Simulation summary

With rigid-ion Morse (force field), we obtain for ZrSiGeO6 (space group P2) (remark: doubtful: the cell and its end members may not have kept one structure) an enthalpy of mixing ΔH_mix from the C222 end members ZrSi₂O₆ and ZrGe₂O₆ of 3.11 meV/atom.